Computed values

Within detailed balance with unit sticking on rev-vdW-DF2, cyclo[CH2CH2CH2CH2CH2CH2CH2CH2] adsorbed on Al-terminated θ-CuAl2(001) (remark: this method missed its lab check on binding energies) is found to have a log10(k_des/s⁻¹) at 200 °C of 11.0, a log10(k_des/s⁻¹) at 300 °C of 11.9 and a log10(k_des/s⁻¹) at 400 °C of 12.4.